Calculations on EuOBr (P4/nmm) with DFT-PBEsol yield a ΔE_f of -2.60 eV per atom.
With DFT-PBEsol, we obtain for a neutral Pt vacancy in CrPt2Al (P4/mmm, No. 123) (32-atom cell, from the pure elements) an E_form of 2.65 eV.
Calculations on BaPt2 (Fd-3m, No. 227) with DFT-PBEsol yield a DOS within ~0.4 eV of E_F of 0.480 states/eV per atom.
Calculations on WIrO4 (Cmmm, No. 65) with DFT-PBEsol yield a lattice constant a of 6.539 angstrom, a unit-cell parameter b of 6.684 angstrom and a lattice constant c of 3.018 angstrom.
With r²SCAN+SOC, we obtain for substitutional P on the Ge site (site 6 of 7) in ordered Sn0.5Ge0.4375Si0.0625 (P1, No. 1) (1 in 14) (remark: doubtful: it includes the strain energy of another functional's geometry) a substitution energy of 0.47 eV.
Calculations on a neutral Si vacancy in SrRhGe2Si (I4mm, No. 107) (45-atom cell, from the pure elements) with PET-OMAD-S (machine-learned potential) yield an E_form of 1.82 eV.
With rev-vdW-DF2, we obtain for Pt5Se7Te3 (Cm) a DOS within ~0.4 eV of E_F of 0.323 states/eV per atom.
Calculations on substitutional La on the Nb site in anti-NiAs-type NbN (1 in 18) with DFT-HSE06 yield a DOS within ~0.4 eV of E_F of 0.213 states/eV per atom.
With DFT-PBEsol, we obtain for a neutral F vacancy in FrSrF3 (Pm-3m, No. 221) (35-atom cell) a net spin magnetization integrated over the cell of 1 Bohr magnetons and a highest spin moment of any atom of 0.025 Bohr magnetons.
With vdW-DF2, we obtain for substitutional Sb on the Pd site in Cu3Au-type PdCu3 (1 in 8) (remark: doubtful: it includes the strain energy of another functional's geometry) a substitution energy of 1.42 eV.
With HISS, we obtain for Pt4Cu3 (I4/mmm, No. 139) a DOS within ~0.2 eV of E_F of 0.408 states/eV per atom.
Calculations on the ordered Ba0.5Ca0.5As (11-20) surface (P-6m2, No. 187) (9.4 Å film) with DFT-r2SCAN yield a mean NN distance of 2.802 angstrom and a z_max − z_min of the slab's atomic positions of 7.321 angstrom.
Calculations on a 2D slab of NiO2 (R-3m, No. 166) (2 layers) with PBEsol+DMFT yield a largest persistent d-electron local moment in the paramagnet of 0.000 Bohr magnetons and a largest instantaneous d-shell magnetic moment of 1.191 Bohr magnetons.
With DFT-HSE06, we obtain for the RbMgSbBr6 (11-20) surface (P312, No. 149) (14.1 Å film) a surface energy per unit area of 0.10 J m-2.
Calculations on AgBi2O3F (P2_1/m, No. 11) with DFT-HSE06 yield a lattice constant a of 7.749 angstrom, a unit-cell parameter b of 3.549 angstrom, a lattice constant c of 8.784 angstrom, a ρ_calc of 8.291 g/cc, a mean NN distance of 2.164 angstrom and a lattice angle β of the conventional cell of 100.6 °.
With SOGGA11, we obtain for TlHgInBr6 (P312) (remark: doubtful: it relaxed to a cell whose proportions differ from the given one's by over 8%) a hole effective mass m_h* harmonically averaged over directions of 3.609 m₀.
With N12, we obtain for a 2D slab of SbTeBr (P3m1, No. 156) (1 layer) a hole effective mass m_h* harmonically averaged over directions of 0.835 m₀.
Calculations on a neutral In-on-Ga antisite in InGaAl2P4 (Pmm2, No. 25) (64-atom cell, from the pure elements) with MACE-MPA-0 (machine-learned potential) yield an E_form of 0.45 eV.
Calculations on WNi3Zn2 (P4/mmm, No. 123) with MACE-MPA-0 (machine-learned potential) yield an atomic volume of 12.5 Å^3/atom.
Calculations on the (110) surface of Ca2Nb2O7 (C2/m) (5.5 Å film) with DFT-PBEsol yield a surface energy per unit area of 0.77 J m-2.
With DFT-PBEsol, we obtain for substitutional Cd on the Ga site in Au3Ag3Ga (P6_3/m, No. 176) (1 in 4) a DOS within ~0.4 eV of E_F of 0.277 states/eV per atom.
With DFT-r2SCAN, we obtain for substitutional Sb on the Ge site (site 12 of 13) in SnGe13 (P1, No. 1) (1 in 26) a substitution energy of 0.91 eV.
Calculations on the Ca2ScPd3 (101) surface (P4/mmm, No. 123) (9.6 Å film) with BEEF-vdW yield a DOS within ~0.2 eV of E_F of 0.614 states/eV per atom.
With DFT-HSE06, we obtain for the Ti2MoCu (110) surface (P4/mmm, No. 123) (4.5 Å film) a DOS within ~0.2 eV of E_F of 0.740 states/eV per atom.
With DFT-HSE06, we obtain for Lu substituting for Sc (site 1 of 2) in Sc4In3N7 (R3) (25% Lu) a lattice constant a of 8.600 angstrom, a lattice constant c of 7.964 angstrom, an average bond length at the dopant site (6 nearest neighbors) of 2.321 angstrom and a relative change in mean atomic volume of 2.715 %.
Calculations on substitutional Ge on the In site in thortveitite-type In2Si2O7 (1 in 6) with r²SCAN+rVV10 yield a substitution energy of 2.75 eV.
Calculations on the TiMo11 (010) surface (Cmmm, No. 65) (19.9 Å film) with DFT-PBEsol yield a work function φ of 4.69 eV.
With DFT-HSE06, we obtain for substitutional C on the B site in Ta5GaB2 (Fmmm, No. 69) (1 in 8) (remark: doubtful: it includes the strain energy of another functional's geometry) a substitution energy of 0.89 eV.
With DFT-HSE06, we obtain for the Sc4Au2AgGa (11-20) surface (R-3m, No. 166) (7.1 Å film) a calculated bandgap of 0.00 eV.
Calculations on MgMoO4 (P4/nbm) with DFT (LDA) (remark: doubtful) yield a hole effective mass m_h* harmonically averaged over directions of 1.748 m₀.
With DFT-PBEsol, we obtain for the CaCo4Sn6 (001) surface (I-42m, No. 121) (9.3 Å film) a DOS within ~0.2 eV of E_F of 0.470 states/eV per atom.
Calculations on substitutional Ta on the Sc site in ScNi2Al2 (P4/nmm, No. 129) (1 in 8) with optB86b-vdW (remark: doubtful: it includes the strain energy of another functional's geometry) yield a substitution energy of 1.62 eV.